DFT results

AlFI adsorbed on the (100) facet of NiAl with Al as the terminating layer
functional: rev-vdW-DF2
remark: this method missed its lab check; some starts fell apart, so it may be short-lived
energy of formation from Al(s), HF(g), HI(g) and H2(g): -3.98 eV

Ir(C2H4)(acac) adsorbed on the Ir(100) surface, acac: acetylacetonate
functional: RPBE//rev-vdW-DF2
remark: the same calculation in rev-vdW-DF2 missed its lab check
energy of formation from Ir(s), CH4(g), H2O(g) and H2(g): 8.11 eV